[RPBE//rev-vdW-DF2] breakup of the adsorbed acetylacetonate complex Al(N(CH3)2)(acac) into the adsorbates Al(acac) and N(CH3)2 on aluminum/ruthenium-terminated RuAl(110), acac: acetylacetonate: activation barrier from the adsorbed reactant = 1.08 eV
[DFT-PBEsol] polar Pca2₁ ZrO2 with cation-site V and anion-site N fractions of 6.25% and 3.12% respectively, stress-free, one quasi-random Zr30V2O62N2 cell, uniform polarization reversal through the tetragonal structure (remark: the same calculation in r2SCAN+rVV10 missed its lab check; real films switch at far lower fields): intrinsic coercive field from the path's steepest slope (forward) = 11.4 MV/cm, intrinsic coercive field from the path's steepest slope (backward) = 12.6 MV/cm
[DD-PBE0 on HSE06 geometries] InP, Ge_{P} center, charge 0, spin 1/2, about C1 symmetry (remark: sensitive to the k-mesh): net spin on all the Ge atoms = 0.27 electrons, net spin on all the In atoms = 0.17 electrons, net spin on all the P atoms = 0.56 electrons
[r²SCAN+rVV10//rev-vdW-DF2] reaction Ti(N(CH3)2)CpN* → Ti(N(CH3)2)(Cp)* + N* on N/Ti-terminated TiN(100) (remark: this method puts whole depositions too far uphill): reaction energy (each species adsorbed separately) = 2.69 eV
[DFT-r2SCAN] HfO2 [Pca21], Sr on Hf's site next to Ta on Hf's site, in its lowest form at each charge (remark: not checked against measurements): transition level above valence band (-1/-2) = 4.25 eV, pressure coefficient of the transition level's height above the valence band (-1/-2) = 16 meV/GPa, pressure coefficient of the transition level's depth below the conduction band (-1/-2) = -5 meV/GPa
[DFT-PBEsol] Pt2Si [I4/mmm], in shear on (011) along [100], other stresses relaxed (remark: not checked against measurements; the crystal gives way abruptly): engineering shear strain at the peak stress = 7.9 %
[DD-PBE0 on HSE06 geometries] HfSiO4 [I41/amd], Si on Hf's site next to Si on Hf's site, charge +2, spin 1, about C1 symmetry, nucleus: O with 1 Si at 1.67 Å and 1 Hf at 2.16 Å, 2.84 Å from the atom with the most spin: isotropic ¹⁷O hyperfine coupling a = -29.2 MHz, axial ¹⁷O hyperfine coupling b (A∥ = a + 2b) = -63.8 MHz, quadrupole coupling eQVzz/h of ¹⁷O = -13.8 MHz, net spin on the atom (in its Voronoi cell) = 0.836 electrons
[r²SCAN+rVV10] a shorted capacitor of wurtzite Al0.67Sc0.33N (0001) between Mo(110) electrodes, 8 cation planes thick, ordered alloy with zigzag chains of the rarer cation, bcc Mo strained to fit the film, single domain, with Si in place of all the outermost cations at its top interface, polarized toward the top interface (remark: not checked against measurements): out-of-plane electric field in the film (negative if it opposes the polarization) = 5.7 MV/cm
[binary-encounter-Bethe (BEB) theory on G0W0 levels//ωB97X-D3(BJ)] gaseous RuF(CO)2, name: dicarbonylfluororuthenium (remark: not checked against measurements): peak total electron-impact ionization cross section = 12.6 Å², electron energy at the peak of the ionization cross section = 93 eV
[r²SCAN+rVV10] α-cristobalite SiO2(101) slab with 4.9 single Si–OH groups per square nanometer of surface, reaction O-H* + SiCl4 + MeNH2 → O-SiCl3* + MeNH2·HCl (first ligand exchange), 1.63 nm² cell: calculated gap of the thin slab with its surface states (before the step) = 6.71 eV, calculated gap of the thin slab with its surface states (after the step, with any gaseous product gone) = 6.51 eV
[HSE06 ΔSCF on r²SCAN+rVV10 geometries] bare amorphous InGaZnO4, C atom (bonded to H, 2 C and Pt; one of 3 alike) of intact adsorbed Pt(MeCp)Me3, coverage 0.86 per nm² (remark: not checked against measurements; one small patch, and a learned potential made the glass): core-level C 1s binding-energy shift (relative to C bonded to H, 2 C and Pt in gaseous Pt(MeCp)Me3, a mean over 3 such atoms) = 0.74 eV
[HSE06 ΔSCF on r²SCAN geometries] AlN, nearest-neighbor Be_{Al}–V_{N} pair, charge 0, atom: Be with 3 N at 1.71 Å, part of the defect (remark: such values missed their lab check, which had only other elements): core-level Be 1s binding-energy shift (relative to Be on Al's site at charge -1) = 0.72 eV